{"compound": "Fe2Si", "space_group": "P-3m1", "system": "+0.5% biaxial strain in the (0001) plane", "method": "PBEsol", "out-of-plane strain ε⊥ for the (0001) orientation [%]": -0.298}
{"compound": "Ca4SbAs", "space_group": "P4/mmm, No. 123", "method": "OFR2", "N(E) within ~0.2 eV of EF [states/eV per atom]": 0.452}
{"compound": "CsRb2I3 (cesium rubidium iodide)", "space_group": "P-3m1, No. 164", "method": "PBEsol", "incompressibility [GPa]": 11}
{"compound": "ErHBr2", "space_group": "P6_3/mmc, No. 194", "method": "rev-vdW-DF2+U+SOC", "largest single-site spin moment (m_max) [Bohr magnetons]": 2.794, "maximum on-site orbital magnetic moment (absolute value) [Bohr magnetons]": 2.138}
{"compound": "Mg2TeSe", "space_group": "P4/nmm, No. 129", "system": "2 + 2 superlattice", "method": "MS-PBEl", "electron band mass [mₑ]": 0.27}
{"compound": "CsBrF", "space_group": "I4/mmm", "method": "LDA", "atomic volume [Å^3/atom]": 27.8}
{"compound": "orthorhombic CrB", "system": "+2.4% shear strain between [100] and [010]", "method": "SevenNet-l3i5 (machine-learned potential)", "E(ε) − E(0) [meV per atom]": 2.209, "shear stress τ [GPa]": 3.517}
{"compound": "La-Pt compound LaPt5", "space_group": "P6/mmm, No. 191", "method": "HSE06", "calculated Eg [eV]": 0.00, "measured": "band gap = 0 eV (CaCu5 type, a metal, no gap)"}